{"compound": "cleavage of HCN* into CH* + N* on a D0₂₃ ZrAl3(110) slab terminated by Al", "method": "RPBE//rev-vdW-DF2", "remark": "not checked against measurements", "reaction energy (each species adsorbed separately) [eV]": -0.76}
{"compound": "ZnF2(110) surface", "system": "ligand transfer F* + AlCl(CH3)2 → Cl* + AlF(CH3)2, which hands Cl to a top Zn atom (originally bonded to 5 F; already with 1 Cl in place of as many F), 1.65 nm² cell", "method": "HSE06-D3(BJ)//r²SCAN+rVV10", "remark": "not checked against measurements; other bonds change too; the product has a lower form", "reaction energy (from the separated reactants to the separated products) [eV]": 0.34, "desorption energy of the gaseous product [eV]": 2.02}